compound  space group  functional  net spin moment [μ_B/atom]
BaUO2Br5F  P1  r²SCAN  0.00